Within r2SCAN ΔSCF, a Be-for-In substitution complexed with a P antisite on the In site (BeIn–PIn) in InP (charge -1, atom: P with 4 P at 2.29 to 2.85 Å, part of the defect) (remark: such values missed their lab check, which had only other elements; one k-point can split like atoms by about 0.3 eV) is found to have a P 2p core-electron binding energy shift (ΔCEBE) relative to the pristine lattice of 1.35 eV, an initial-state contribution to the P 2p core-level shift relative to the perfect crystal of 1.15 eV and a core-hole screening component of the phosphorus 2p XPS chemical shift vs. the defect-free crystal of 0.20 eV. Within HSE06 ΔSCF on r2SCAN geometries, a vacancy of Ga next to a vacancy of P in zinc-blende GaP in F-43m (charge 0, atom: P with 4 Ga at 2.31 to 2.41 Å, 3.9 Å from the defect) (remark: such values missed their lab check, which had only other elements; one k-point can split like atoms by about 0.3 eV) is found to have a P 2p core-electron binding energy shift (ΔCEBE) relative to the pristine lattice of 0.39 eV.